Simulation summary

Formula & Space group & Case & Functional & Remark & Surface energy [J m-2] \\
\hline
monoclinic LiNa2O6Rh3(010) surface & #12 & 14.1 Å film & SevenNet-l3i5 (machine-learned potential) & - & 1.33 \\
monoclinic Be3Cu(001) surface & #12 & 6.4 Å film & DFT-PBEsol & doubtful: it includes the strain energy of another functional's geometry & 2.33 \\
monoclinic B2MgS6Sr2(100) surface & #12 & 4.8 Å film & DFT-PBEsol & - & 0.53 \\
monoclinic Cu3Pt(010) surface & #12 & 5.4 Å film & DFT-PBEsol & - & 2.06 \\
trigonal ordered SnSi1.5Ge0.5C2(11-20) surface & #156 & 5.2 Å film & DFT (LDA) & doubtful: it includes the strain energy of another functional's geometry & 1.47 \\
orthorhombic ordered CuIn0.5Al1.5(110) surface & #42 & 6.5 Å film & PBEsol+D3(BJ) & doubtful: it includes the strain energy of another functional's geometry & 1.59 \\
trigonal ordered AlIn0.5Ga0.5O3(10-10) surface & #164 & 5.4 Å film & revPBE & doubtful: it includes the strain energy of another functional's geometry & 0.78 \\
In3GaP4 & Cm & (010) surface, 4.1 Å film & DFT-r2SCAN & - & 0.55 \\
MnP-type GePt(001) surface & #62 & 9.2 Å film & SevenNet-l3i5 (machine-learned potential) & - & 0.88 \\
trigonal MoN2V(10-10) surface & #164 & 9.7 Å film & DFT (LDA) & doubtful: it includes the strain energy of another functional's geometry & 2.49 \\
monoclinic ordered Ga0.5Al0.5As(100) surface & #5 & 14.2 Å film & DFT (LDA) & doubtful: it includes the strain energy of another functional's geometry & 0.86 \\
orthorhombic B2CoFe(010) surface & #26 & 11.8 Å film & DFT-PBEsol & doubtful: it includes the strain energy of another functional's geometry & 3.78 \\